Simulation summary

According to LDA, Hf4SSe7 (#156) (+2% equibiaxial strain in (0001), other strain components zero) has an energy relative to the unstrained structure of 7.691 meV/atom and an average in-plane stress (tensile positive) of 2.865 GPa.
At the r²SCAN level, CdSn3S4 (#166) shows a computed minimum direct band gap of 0.157 eV.